First-principles data

Calculations on rhombohedral In2AlBZrO6 in R3m, #160 with MACE-MPA-0 (machine-learned potential) yield an E_form of -2.27 eV per atom. With GGA-PBE, we obtain for monoclinic ordered VTa0.5Nb0.5O4 in Pm, #6 (moments aligned ferromagnetically) (remark: doubtful: it includes the strain energy of another functional's geometry) an E_form of -2.51 eV per atom. With GGA-PBEsol, we obtain for tetragonal EuSrVO4 in I4mm, #107 an E_form of -2.94 eV per atom. With GGA-PBEsol, we obtain for moissanite-6H (silicon carbide) (initial structure: P63mc, variant 2) an E_form of -0.27 eV per atom. Experimentally, SiC (P63mc) has a formation enthalpy of -0.338 eV/atom (6H, 298 K). With r²SCAN, we obtain for monoclinic Co2InCu in Cm, #8 (remark: doubtful: it includes the strain energy of another functional's geometry) an E_form of 0.23 eV per atom. Calculations on orthorhombic W2Ta in Fmmm, #69 with LDA (remark: doubtful: it includes the strain energy of another functional's geometry) yield an E_form of -0.04 eV per atom. Calculations on Mn6AuZnN2 in P4/mmm with GGA-PBE (remark: doubtful: it includes the strain energy of another functional's geometry) yield an E_form of -0.17 eV per atom. With PET-OMat-S (machine-learned potential), we obtain for hexagonal Mn3Fe3Sn2 in P-6m2, #187 an E_form of 0.07 eV per atom. Calculations on tetragonal Li4BaN2 in I41/amd, #141 with SCAN (remark: doubtful: it includes the strain energy of another functional's geometry) yield an E_form of -0.52 eV per atom. With LDA, we obtain for trigonal ordered Ga0.5In0.25Al0.25P in P3m1, #156 (P3m1-type order, 10% pairs of dissimilar atoms) (remark: doubtful: it includes the strain energy of another functional's geometry) an E_form of -0.37 eV per atom. With GGA-PBEsol, we obtain for monoclinic Sc2GeSiO7 in Cm, #8 an E_form of -2.89 eV per atom. With SevenNet-l3i5 (machine-learned potential), we obtain for trigonal BiInGa2O6 in P-3m1, #164 an E_form of -1.56 eV per atom. Calculations on hexagonal LiCo6P4 in P-6m2, #187 with GGA-PBEsol yield an E_form of -0.73 eV per atom. With LDA, we obtain for AgZnGaAs2 in P2/m an E_form of 0.15 eV per atom. Calculations on tetragonal SiHfCN in P4/mmm, #123 with MACE-MPA-0 (machine-learned potential) yield an E_form of -0.39 eV per atom. Calculations on hexagonal Ni7AuIn4 in P-6m2, #187 with MACE-MPA-0 (machine-learned potential) yield an E_form of 0.02 eV per atom. Calculations on Ga2PSb in P-4m2 with PET-OMat-S (machine-learned potential) yield an E_form of -0.21 eV per atom. Calculations on HgGaSSe in P3m1 with PET-OMat-S (machine-learned potential) (remark: doubtful: it includes the strain energy of another functional's geometry) yield an E_form of -0.18 eV per atom. With GGA-PBEsol, we obtain for monoclinic Sn2CGe in Cm, #8 an E_form of 0.62 eV per atom. Calculations on monoclinic Ca4AsNbS8 in C2/m, #12 with GGA-PBE yield an E_form of -1.28 eV per atom. With GGA-PBEsol, we obtain for Co6PtNi in P-6m2 (remark: doubtful: the cell isn't fully relaxed) an E_form of -0.04 eV per atom. Calculations on hexagonal Ta3Sn in P63/mmc, #194 with GGA-PBE (remark: doubtful: it includes the strain energy of another functional's geometry) yield an E_form of 0.11 eV per atom. Calculations on tetragonal WSO6 in P4mm, #99 with revTPSS (remark: doubtful: it includes the strain energy of another functional's geometry) yield an E_form of -1.15 eV per atom. With SevenNet-l3i5 (machine-learned potential), we obtain for orthorhombic Ga3PAs2 in Imm2, #44 an E_form of -0.38 eV per atom.